Computed values

LiGa (Fd-3m) | LDA | electronic density of states near the Fermi level (within about 0.4 eV) 0.205 states/eV per atom
YSc2InN4 (I-4m2), Sn substituting for In, under -0.75% of biaxial strain in the (001) plane, 1 in 5 | PBEsol | substitution energy E<sub>sub</sub> 0.59 eV
orthorhombic barium monosilicide (Cmcm), (001) slab, slab thickness = 10.2 Å | PBE (remark: doubtful: it includes the strain energy of another functional's geometry) | surface formation energy 0.48 J m-2
trigonal AlGa<sub>5</sub>N<sub>6</sub> (P31m), neutral N monovacancy (site 1 of 3), simulation box of 36 atoms | PBE (remark: doubtful: the moment doesn't fit the electron count, so bands are partly filled on this k-mesh) | cell spin magnetic moment 0.554 μB | highest spin moment of any atom 0.057 μB